Computed values

DFT-HSE06 predicts that molybdomenite (PbSeO$_{3}$) has a theoretical energy gap of 4.12 eV. When it is measured, the band gap is 3.17 eV.
r2SCAN+U gives SrCaCu2O4 (I4/mmm) a magnetic moment per atom of 0.00 μB/atom.